Calculated properties

Formula; Symmetry; Case; Theory; Remark; Surface energy [J/m2]; experiment
platinum(001); -; 9.8 Å slab; EAM (force field); -; 1.74; Pt (Fm-3m): mean surface energy 2.28 J/m² (solid at melting point)
intermetallic Sc₅Ir₄Pd(110); P4/mmm; 6.7 Å slab; BEEF-vdW; doubtful: it includes the strain energy of another functional's geometry; 1.73; -
FeCo2Al3; P4/mmm; (101) surface, 5.4 Å film; DFT-PBEsol; -; 2.78; -
zinc silicate(101); I4̄2m; 12.1 Å slab; rigid-ion Morse (force field); -; 0.94; -
intermetallic RuCo₄Ni₂(100); I4mm; 5.0 Å slab; BEEF-vdW; doubtful: it includes the strain energy of another functional's geometry; 2.31; -
ruthenium bismuth arsenide (RuBiAs); P2₁/c; (001) face, 9.0 Å slab; PET-MAD-S 1.6 (machine-learned potential); -; 1.16; -
Ni6Cu5Al; Immm; (001) surface, 5.3 Å film; DFT-PBEsol; -; 2.29; -
MgZr3Rh4; R-3m; (11-20) surface, 11.4 Å film; r2SCAN+D3(BJ)-ATM; -; 1.72; -
intermetallic BaSrIn(110); F4̄3m; 14.4 Å slab; DFT (LDA); doubtful: it includes the strain energy of another functional's geometry; 0.46; -
intermetallic Cu₇Al₃(110); C2/m; 7.1 Å slab; DFT-r2SCAN; doubtful: it includes the strain energy of another functional's geometry; 1.68; -
TlSe-type InGaTe2; I4/mcm; (100) surface, 8.3 Å film; DFT-PBEsol; -; 0.21; -
BaAg₂SnS₂Se₂(100); C2; 12.3 Å slab; DFT-HSE06; -; 0.22; -
intermetallic Au₃Ag₄Sn₂(100); C2/m; 8.9 Å slab; DFT (LDA); doubtful: it includes the strain energy of another functional's geometry; 1.08; -
intermetallic LaY₂In(100); I4̄m2; 4.8 Å slab; DFT-r2SCAN; -; 0.79; -
Ru2RhPt; P4mm; (110) surface, 5.7 Å film; WC; doubtful: it includes the strain energy of another functional's geometry; 3.07; -
intermetallic V₃Ir(110); Fm3̄m; 6.3 Å slab; DFT-HSE06; doubtful: it includes the strain energy of another functional's geometry; 3.23; -